Computed values

Within PBEsol, ordered CdS0.5Se0.5 (P3m1) (-1.5% biaxial strain in the (11-20) plane) is found to have an out-of-plane strain ε_⊥ for the (11-20) orientation of 1.768 %. Within PBEsol, BiCaMg2P (P3m1) (+3.6% biaxial strain in the (11-20) plane) is found to have an out-of-plane strain ε_⊥ for the (11-20) orientation of -2.377 %. AlIn2P3 (P3m1) (+2% biaxial strain in the (11-20) plane) was studied in PBE, where its out-of-plane strain ε_⊥ for the (11-20) orientation equals -1.185 %. hcp iridium (P63/mmc) (+1.5% biaxial strain in the (11-20) plane) was studied in PBE, where its out-of-plane strain ε_⊥ for the (11-20) orientation equals -0.977 %. Within r2SCAN, C7Mo6W (P-6m2) (-1.6% biaxial strain in the (11-20) plane) is found to have an out-of-plane strain ε_⊥ for the (11-20) orientation of 1.043 %. Within PBEsol, zirconium thallium carbide MAX phase (-1.5% biaxial strain in the (11-20) plane) is found to have an out-of-plane strain ε_⊥ for the (11-20) orientation of 0.814 %. Within PBE, Al6OZr10 (P-31m) (-2.4% biaxial strain in the (11-20) plane) is found to have an out-of-plane strain ε_⊥ for the (11-20) orientation of 1.822 %. InAlO3 (R3c) (+4.5% biaxial strain in the (11-20) plane) was studied in PBEsol, where its out-of-plane strain ε_⊥ for the (11-20) orientation equals -3.026 %. Within PBEsol, 4H-barium manganite (-1.5% biaxial strain in the (11-20) plane) (remark: not the ground state) is found to have an out-of-plane strain ε_⊥ for the (11-20) orientation of 1.016 %. Mo2N3V (P-6m2) (+2.4% biaxial strain in the (11-20) plane) was studied in PBEsol, where its out-of-plane strain ε_⊥ for the (11-20) orientation equals -1.588 %. Within PBEsol, Ge3Ti5 (P63/mcm) (-2% biaxial strain in the (11-20) plane) is found to have an out-of-plane strain ε_⊥ for the (11-20) orientation of 1.343 %. Within PBE, Ba2ZrVS6 (P-3m1) (-0.75% biaxial strain in the (11-20) plane) is found to have an out-of-plane strain ε_⊥ for the (11-20) orientation of 0.466 %. Within PBEsol, InGaNAs (R3m) (+1% biaxial strain in the (11-20) plane) is found to have an out-of-plane strain ε_⊥ for the (11-20) orientation of -1.212 %. Within PBEsol, CN2Zr3 (P-3m1) (+0.75% biaxial strain in the (11-20) plane) is found to have an out-of-plane strain ε_⊥ for the (11-20) orientation of -0.464 %. Within PBEsol, CN4Ti5 (R-3m) (-2% biaxial strain in the (11-20) plane) is found to have an out-of-plane strain ε_⊥ for the (11-20) orientation of 1.304 %. Within r2SCAN, Br3Cs2I3Sn (R3m) (-1% biaxial strain in the (11-20) plane) is found to have an out-of-plane strain ε_⊥ for the (11-20) orientation of 0.689 %. Within PBE, wurtzite aluminum antimonide (P63mc) (-0.5% biaxial strain in the (11-20) plane) is found to have an out-of-plane strain ε_⊥ for the (11-20) orientation of 0.319 %. 21R-silicon carbide (R3m) (+1% biaxial strain in the (11-20) plane) was studied in LDA, where its out-of-plane strain ε_⊥ for the (11-20) orientation equals -0.326 %. Within PBE, ordered MnSe0.5Te0.5 (P-6m2) (+0.5% biaxial strain in the (11-20) plane) is found to have an out-of-plane strain ε_⊥ for the (11-20) orientation of -0.453 %. Within LDA, GeSi2N4 (R3m) (+1.2% biaxial strain in the (11-20) plane) is found to have an out-of-plane strain ε_⊥ for the (11-20) orientation of -0.415 %. MoRe6Co (P-6m2) (+3% biaxial strain in the (11-20) plane) was studied in PBEsol, where its out-of-plane strain ε_⊥ for the (11-20) orientation equals -2.438 %. BrKLaN (R3m) (-0.8% biaxial strain in the (11-20) plane) was studied in PBEsol, where its out-of-plane strain ε_⊥ for the (11-20) orientation equals 0.630 %. Al2Ga3InN6 (P3m1) (+2% biaxial strain in the (11-20) plane) was studied in PBEsol, where its out-of-plane strain ε_⊥ for the (11-20) orientation equals -1.220 %. Within PBEsol, AlGaInP3 (P3m1) (+0.75% biaxial strain in the (11-20) plane) is found to have an out-of-plane strain ε_⊥ for the (11-20) orientation of -0.472 %.